{"compound": "ZB GaAs", "system": "C at an interstitial site, charge 0, spin 1, about Cs symmetry, nucleus: As with 4 Ga at 2.42 to 2.46 Å, 4.92 Å from the atom with the most spin, mean of 2 alike", "method": "HSE", "remark": "the isotropic part lacks core polarization; in a test radical the isotropic part was over 25% off the all-electron value", "⁷⁵As A-tensor principal value closest to zero [MHz]": 26.7, "intermediate-magnitude principal value of the ⁷⁵As hyperfine tensor [MHz]": 27.8, "⁷⁵As hyperfine principal component Azz (largest in magnitude) [MHz]": 42.8}